First-principles data

crystal & case & method & remark & energy change on moving the solute from an interstitial site in bulk Rh to the segregation site [eV] \\
\hline
C at the Σ5 (001) twist GB in fcc Rh & interstitial site of lowest energy, 1 impurity atom per 0.72 nm² & r2SCAN meta-GGA & this method missed its lab check & -0.58 \\